Crystal & Space group & Case & experimental value & Functional & Remark & Result \\
\hline
GaAsP$_2$S$_6$ & P2$_1$ & - & - & rev-vdW-DF2 & - & ΔE$_f$ -0.28 eV/atom \\
ordered ReS1.5Te0.5 & P3m1 & - & - & r²SCAN & - & DOS near E$_F$ (about ±0.2 eV) 0.570 states/eV per atom; near-E$_F$ spin polarization 31.88 %; maximum atom-resolved spin moment 0.693 μB \\
Sn2Si3C4Ge & R3m & - & - & optB88-vdW & - & DOS near E$_F$ (about ±0.2 eV) 0.178 states/eV per atom \\
silicon(IV) oxide & Fd-3m & +1.2% uniaxial strain along [001] & SiO2 (amorphous): electron mass 0.5 m_e (film, tunnelling effective mass, thermally grown thin oxide, Fowler-Nordheim tunnelling) & PBE+D3(BJ) & - & m$_e$* 0.59 m0 \\
Sn3MgO4 & Amm2 & -0.8% biaxial strain in the (001) plane & - & LDA & - & theoretical energy band gap 0.81 eV \\
ordered BiSbSe$_{0.5}$Te$_{2.5}$ & Cm & +4.5% uniaxial strain along [010], other dimensions held & - & HSE06@PBE & doubtful: the gap is so narrow that the bands may be crossed or inverted & theoretical smallest direct gap 0.132 eV \\
Al$_2$Co$_4$NbTi & P-4m2 & - & - & PW91 & doubtful: it includes the strain energy of another functional's geometry & ΔE$_f$ -0.33 eV/atom \\
rutile titanium(IV) oxide & P4$_2$/mnm & -1.5% biaxial strain in the (001) plane & unstrained TiO2 (rutile, P42/mnm): band gap 3.03 eV (bulk) & HSEsol & - & theoretical energy band gap 3.38 eV \\